Calculated properties

substitutional C on the Si site near the interface of SiO₂ on the polar faces of 4H-SiC, model 3, depth 1.7 Å in a-SiO₂ from interface 1 with the Si face (0001) of 4H-SiC, site with 4 O neighbours / r2SCAN meta-GGA (remark: one site in one model; one charge is only metastable; the same calculation in HSE06 missed its lab check) / position of the 0/-1 charge transition level relative to the valence-band maximum of 4H-SiC: 3.69 eV / position of the 0/-2 charge transition level relative to the valence-band maximum of 4H-SiC: 2.73 eV